Calculated properties

GGA-PBEsol run on WSi3C4(010) surface (Cm, no. 8), 7.7-Å-thick slab finished: N(E) within ~0.2 eV of E_F = 0.287 states/eV per atom
r²SCAN run on Ba5Al6 (P-6m2, no. 187), neutral vacant barium site (Va(Ba)) (16-fold site), supercell of 33 atoms, under aluminum-rich conditions finished: defect formation energy = 0.93 eV